Computed values

* amorphous SiO$_2$ surface bearing 4.1 OH groups per nm², reaction [C2H2N3]* + MoO2Cl2 → Cl* + [C2H2N3]MoO2Cl at a full inhibitor layer of 1,2,4-triazole (bound by triazole + OH* → C2H2N3* + H2O; 3.4 per nm²), less one molecule per cell,, supercell area of 1.45 nm²: rev-vdW-DF2//r2SCAN+rVV10 (remark: not checked against measurements; one patch of a glass that a learned potential made; the slab has a lower form) transition-state energy (relative to the separated reactants) 0.11 eV, activation barrier (from the adsorbed state) 1.03 eV, reaction energy (from the separated reactants to the separated products) 0.42 eV
* GeS$_2$ in non-crystalline form, reaction Ge-S + H2O → Ge-OH + H-S of one molecule with one Ge-S bond, lowest value found among bonds of this type: PBE0-D3(BJ) on r2SCAN+rVV10 geometries (remark: barely checked against measurements; a learned potential made the glass; probably about 0.2 eV too low, to judge by coupled cluster on molecules; the attacked bond doesn't fully break) transition-state energy (relative to the free gas and the empty glass) -0.19 eV
* bare TiN(100), reaction [C4H9S]* + WCl5 → Cl* + [C4H9S]WCl4 at a full inhibitor layer of butanethiol (bound by BuSH → C4H9S* + ½ H2; 5.6 per nm²), less one molecule per cell,, 1.78 nm² cell: r2SCAN+rVV10 (remark: not checked against measurements; from a constrained structure, not a true saddle; the reference layer relaxed to a lower form; the top may be a constrained point on the way into the layer) transition-state energy (relative to the separated reactants) -0.01 eV
* pristine Ru(0001), reaction HfCp2Cl2 → Hf(C5H5)2Cl* + Cl* (HfCp2Cl2 = dichlorobis(cyclopentadienyl)hafnium) at a full inhibitor layer of bis(dimethylamino)dimethylsilane (bound by SiMe2(NMe2)2 → SiC6H17N2* + ½ H2; 1.9 per nm²), less one molecule per cell,, supercell area of 1.57 nm²: optB88-vdW//r2SCAN+rVV10 (remark: not checked against measurements; from a constrained structure, not a true saddle) transition-state energy (relative to the separated reactants) -0.30 eV, activation barrier (from the adsorbed state) 1.02 eV, shift of the transition-state energy by the inhibitor (inhibited less uninhibited surface, each at its best site) 1.23 eV
* pristine Cu(111), reaction Hf(NMe2)4 → C8H23HfN4* + H* (by C-H scission; Hf(NMe2)4 = tetrakis(dimethylamido)hafnium) at a full inhibitor layer of diethyl sulfide (bound by Et2S → C4H9S* + ½ H2; 2.7 per nm²), supercell area of 1.48 nm²: r2SCAN+rVV10 (remark: not checked against measurements; the inhibitors move aside, over an unknown barrier) transition-state energy (relative to the separated reactants) 0.76 eV, activation barrier (from the adsorbed state) 1.52 eV
* amorphous Si$_3$N$_4$ film surface with NH$_2$ and NH site densities of 4.3 and 4.3 nm⁻², respectively, reaction [C2H3O2]* + MoCl5 → Cl* + [C2H3O2]MoCl4 at a full inhibitor layer of acetic acid (bound by AcOH + NH2* → C2H3O2* + NH3; 4.3 per nm²), supercell area of 1.16 nm²: HSE06-D3(BJ)//r2SCAN+rVV10 (remark: not checked against measurements; an unconfirmed saddle; its edge-sharing tetrahedra may be unusually reactive; one patch of a glass that a learned potential made; the slab has a lower form) transition-state energy (relative to the separated reactants) 1.29 eV, activation barrier (from the adsorbed state) 2.17 eV
* BPSG (Si$_{28}$B$_6$P$_4$O$_{75}$ model, Si:B:P = 14:3:2), reaction B-O + NH3 → B-NH2 + H-O of one molecule with one B-O bond, lowest value found among bonds of this type: r2SCAN on r2SCAN+rVV10 geometries (remark: barely checked against measurements; the glass is a bond-switching model; probably about 0.2 eV too low, to judge by coupled cluster on molecules) transition-state energy (relative to the free gas and the empty glass) 0.31 eV
* bare Co(0001), reaction Ru(tmm)(CO)3 → C7H5O3Ru* + H* (by C-H scission; Ru(tmm)(CO)3 = tricarbonyl(trimethylenemethane)ruthenium) at a full inhibitor layer of ethanol (bound by EtOH → C2H5O* + ½ H2; 5.4 per nm²), less one molecule per cell,, 1.47 nm² cell: rev-vdW-DF2//r2SCAN+rVV10 (remark: not checked against measurements; the inhibitors move aside, over an unknown barrier; the reference layer relaxed to a lower form; the top may be a constrained point on the way into the layer) transition-state energy (relative to the separated reactants) 0.64 eV, shift of the transition-state energy by the inhibitor (inhibited less uninhibited surface, each at its best site) 2.83 eV
* H-free amorphous silicon oxycarbide with 9 at.% C (Si$_{42}$C$_{10}$O$_{64}$ model), reaction Si-O + H2O → Si-OH + H-O of one molecule with one Si-O bond, avg. over 3 typical bond sites: PBE0-D3(BJ) on r2SCAN+rVV10 geometries (remark: barely checked against measurements; the glass is a bond-switching model; probably about 0.2 eV too low, to judge by coupled cluster on molecules; at some sites the attacked bond doesn't fully break) transition-state energy (relative to the free gas and the empty glass) 1.60 eV
* amorphous Al$_2$O$_3$ surface bearing 7.2 OH groups per nm², reaction O-H* + Hf(NMe2)4 → O-Hf(NMe2)3* + HNMe2 (Hf(NMe2)4 = tetrakis(dimethylamido)hafnium) at a full inhibitor layer of ethanol (bound by EtOH + OH* → C2H5O* + H2O; 5.4 per nm²), less one molecule per cell,, supercell area of 1.11 nm²: rev-vdW-DF2//r2SCAN+rVV10 (remark: not checked against measurements; from a constrained structure, not a true saddle; one patch of a glass that a learned potential made; the slab has a lower form) transition-state energy (relative to the separated reactants) 0.73 eV, activation barrier (from the adsorbed state) 1.50 eV
* phosphosilicate glass with one P to eight Si (modelled as Si32P4O74), reaction Si-O + NH3 → Si-NH2 + H-O of one molecule with one Si-O bond, lowest found in a search over such bonds: r2SCAN on r2SCAN+rVV10 geometries (remark: barely checked against measurements; the glass is a bond-switching model; probably about 0.2 eV too low, to judge by coupled cluster on molecules; a higher saddle may lie on the way) transition-state energy (relative to the free gas and the empty glass) 0.59 eV
* amorphous HfO2 with 6.7 OH per nm², reaction O-H* + Hf(MeCp)2Me(OMe) → O-Hf(MeCp)2(OMe)* + CH4 (Hf(MeCp)2Me(OMe) = methoxo(methyl)bis(methylcyclopentadienyl)hafnium) at a full inhibitor layer of aniline (bound by aniline + OH* → C6H6N* + H2O; 4.2 per nm²), 1.19 nm² cell: HSE06-D3(BJ)//r2SCAN+rVV10 (remark: not checked against measurements; a surface atom is drawn up, over an unknown barrier; from a constrained structure, not a true saddle; one patch of a glass that a learned potential made) transition-state energy (relative to the separated reactants) 2.99 eV, activation barrier (from the adsorbed state) 3.85 eV, shift of the transition-state energy by the inhibitor (inhibited less uninhibited surface, each at its best site) 3.66 eV
* a-SiCN:H with 21 at.% H (modeled as Si$_{46}$N$_{32}$C$_{26}$H$_{28}$), reaction Si-C + H2O → Si-OH + H-C of one molecule with one Si-C bond, lowest value found among bonds of this type: rev-vdW-DF2 on r2SCAN+rVV10 geometries (remark: barely checked against measurements; the glass is a bond-switching model; this glass's gap and easiest reactions may be those of defects; probably about 0.2 eV too low, to judge by coupled cluster on molecules) transition-state energy (relative to the free gas and the empty glass) 0.27 eV
* bare W(110), reaction [S]* + AlMe3 → Me* + [S]AlMe2* (AlMe3 = trimethylaluminium) at a full inhibitor layer of butanethiol (bound by BuSH → C4H9* + S* + ½ H2; 2.7 per nm²), 1.48 nm² cell: optB88-vdW//r2SCAN+rVV10 (remark: not checked against measurements) transition-state energy (relative to the separated reactants) 0.11 eV, activation barrier (from the adsorbed state) 1.14 eV, reaction energy (from the separated reactants to the adsorbed products) 0.04 eV, reaction energy (from the separated reactants to the separated products) 3.71 eV
* hydroxylated monoclinic ZrO2(-111), with 4.5 bridging OH per nm², reaction O-H* + HfCl4 → O-HfCl3* + HCl at a full inhibitor layer of aniline (bound by aniline + OH* → C6H6N* + H2O; 2.3 per nm²), less one molecule per cell,, 1.33 nm² cell: r2SCAN+rVV10 (remark: not checked against measurements; from a constrained structure, not a true saddle; the true top may be higher) transition-state energy (relative to the separated reactants) -1.97 eV, activation barrier (from the adsorbed state) 0.93 eV, shift of the transition-state energy by the inhibitor (inhibited less uninhibited surface, each at its best site) 0.39 eV
* CaMgSi$_2$O$_6$ in non-crystalline form, reaction Mg-O + H2O → Mg-OH + H-O of one molecule with one Mg-O bond, at one 2.01 Å bond picked as typical, with the attacked Mg bonded to 6 O, and the leaving O to 1 Si, 2 Mg and 1 Ca at angles of 100°, 110° and 126° to the bond: r2SCAN on r2SCAN+rVV10 geometries (remark: barely checked against measurements; a learned potential made the glass; other bonds change too; probably about 0.2 eV too low, to judge by coupled cluster on molecules; the search is unsure in glasses with a metal; the attacked bond doesn't fully break) transition-state energy (relative to the free gas and the empty glass) 1.21 eV
* fluorosilicate glass (SiOF) with 7% F (modelled as Si36F8O68), reaction Si-O + HF → Si-F + H-O of one molecule with one Si-O bond, at one 1.62 Å bond picked as typical, with the attacked Si bonded to 4 O, and the leaving O to 2 Si at an angle of 142° to the bond: r2SCAN on r2SCAN+rVV10 geometries (remark: barely checked against measurements; the glass is a bond-switching model; probably about 0.2 eV too low, to judge by coupled cluster on molecules) transition-state energy (relative to the free gas and the empty glass) 1.07 eV, activation barrier (from the molecule's lowest state beside the bond) 1.44 eV
* organosilicate glass (SiCOH) with one methyl group to three Si (modelled as Si30C10O55H30), reaction Si-O + H2O → Si-OH + H-O of one molecule with one Si-O bond, at one 1.64 Å bond picked for a low transition state, with the attacked Si bonded to 3 O and 1 C, and the leaving O to 2 Si at an angle of 124° to the bond: r2SCAN+rVV10 (remark: barely checked against measurements; the glass is a bond-switching model; probably about 0.2 eV too low, to judge by coupled cluster on molecules) transition-state energy (relative to the free gas and the empty glass) 0.59 eV, activation barrier (from the molecule's lowest state beside the bond) 1.08 eV
* hydrogenated amorphous silicon (a-Si:H) containing 10% hydrogen (H$_{12}$Si$_{108}$ supercell), reaction Si-H + H2O → Si-OH + H2 of one molecule with one Si-H bond, at one 1.5 Å bond picked for a low product, with the attacked Si bonded to 1 H and 3 Si, and the leaving H to 1 Si: rev-vdW-DF2 on r2SCAN+rVV10 geometries (remark: barely checked against measurements; a learned potential made the glass; some cells of the glass have a lower form; probably about 0.2 eV too low, to judge by coupled cluster on molecules) transition-state energy (relative to the free gas and the empty glass) 1.17 eV
* w-CoO(0001) with a bridging OH density of 5.7 × 10¹⁴ cm⁻² (Co native oxide model), reaction O-H* + HfCl4 → O-HfCl3* + HCl at a full inhibitor layer of acetylacetone (enol) (bound by Hacac + OH* → C5H7O2* + H2O; 2.8 per nm²), supercell area of 1.40 nm²: rev-vdW-DF2//r2SCAN+rVV10 (remark: not checked against measurements; from a constrained structure, not a true saddle; the products lie above the transition state; this method nearly closes the oxide's gap) transition-state energy (relative to the separated reactants) -1.29 eV, shift of the transition-state energy by the inhibitor (inhibited less uninhibited surface, each at its best site) 0.77 eV
* hydrogenated a-SiC containing 42 atom % H (Si$_{40}$C$_{44}$H$_{60}$ supercell), reaction Si-C + H2 → Si-H + H-C of one molecule with one Si-C bond, lowest value found among bonds of this type: r2SCAN+rVV10 (remark: barely checked against measurements; the glass is a bond-switching model; probably about 0.2 eV too low, to judge by coupled cluster on molecules) transition-state energy (relative to the free gas and the empty glass) 1.90 eV
* amorphous Ta$_2$O$_5$ surface bearing 4.7 OH groups per nm², reaction O-H* + Ru(tmm)(CO)3 → O-Ru(CO)3(tmm·H)* (Ru(tmm)(CO)3 = tricarbonyl(trimethylenemethane)ruthenium) at a full inhibitor layer of butanethiol (bound by BuSH + OH* → C4H9S* + H2O; 3.1 per nm²), less one molecule per cell,, supercell area of 1.27 nm²: HSE06-D3(BJ)//r2SCAN+rVV10 (remark: not checked against measurements; an unconfirmed saddle; one patch of a glass that a learned potential made; the slab has a lower form) transition-state energy (relative to the separated reactants) -0.12 eV, activation barrier (from the adsorbed state) 0.98 eV, shift of the transition-state energy by the inhibitor (inhibited less uninhibited surface, each at its best site) -0.25 eV